First-principles data

Calculations on dissociative ionization of gas-phase SBr$_2$ by electron impact to give SBr⁺ + Br + 2e⁻ with CCSD(T)//ωB97X-D3(BJ) (remark: not checked against measurements) yield a thermochemical threshold E$_{th}$(0 K) of 11.39 eV.
With r²SCAN, we obtain for an O atom (bonded to 3 Ga; 2.60 Å from the defect) at interstitial H (charge -1; as a hydroxyl; nearest metals Ga at 2.4 Å, Ga at 2.5 Å, Zn at 2.5 Å, Ga at 2.8 Å and In at 2.8 Å) in amorphous InGaZnO$_4$ quenched at 3 K/ps (remark: not checked against measurements; a learned potential made the glass; the structure isn't a minimum in HSE06; metals trap two of the electrons, and in HSE06 such forms are almost never as stable as charge +1; includes a lasting rearrangement of the glass; without the cell's charged background, about 0.2 eV higher per unit of positive charge; with the core hole its sign may differ) an O 1s binding energy shift in the initial-state approximation, relative to the O mean in the pristine film of 0.12 eV and an initial-state O 1s core-level shift (CLS) from the same atom's binding energy in the pristine structure of -0.21 eV.
Calculations on Hf$_{0.5}$Zr$_{0.5}$O$_2$:Ga (12.5 cat%) in the monoclinic P21/c phase with compensating V_O on 3.12% of sites (lattice-matched to the polar phase's (001) plane under 0% biaxial strain, own minimum-energy orientation, cation disorder from a single Hf$_{14}$Zr$_{14}$Ga$_4$O$_{62}$ SQS) with r2SCAN+rVV10 yield a calculated density of 7.659 g/cm^3 and an effective frequency of the polar phonons of 342 cm⁻¹.
Calculations on tetrakis(dimethylamido)molybdenum adsorbed on Si(100)-(2×1), with one H on each dimer atom (1.18 nm² cell) with rev-vdW-DF2//r2SCAN+rVV10 (remark: not checked against measurements; an electron probably moves on adsorption) yield an E$_{ads}$ of the molecule (negative = bound) of -0.71 eV.
With B3LYP-D4/C-PCM with no outer waters, we obtain for [Pt(NH$_3$)(H$_2$O)$_3$]2+ in water (square-planar geometry, singlet state) a maximum harmonic vibrational wavenumber of 3770 cm⁻¹.
With r²SCAN, we obtain for an N DB with two Si back bonds near the Si$_3$N$_4$/(001) Si interface (a-Si$_3$N$_4$ side of interface 2, d = 0.6 Å) (remark: one site in one model; one charge is only metastable; the glass itself may hold the carrier; the same calculation in HSE06 missed its lab check) a thermodynamic charge-state transition energy (+1/-1) from the top of the silicon valence band of -0.64 eV.
With r2SCAN+rVV10, we obtain for HF-exposed fluorinated α-Al$_2$O$_3$(0001) (starting surface 15.3 bridging F/nm², HF uptake 0.7 per nm²) (1.37 nm² surface cell) (remark: from a provisional projection) an average ICOHP of the H-F bonds for added H coordinated to 1 F of -9.79 eV and an ICOBI bond index of the H–F bonds, averaged over added H with F coordination number 1 of 0.72.
Calculations on the gas-phase ion-pair formation e⁻ + MgCl(OMe) → MgCl⁻ + OCH3⁺ (rearranged) + e⁻ with r2SCAN-D4//ωB97X-D3(BJ) (remark: not checked against measurements) yield a thermochemical threshold E$_{th}$(0 K) of 9.81 eV.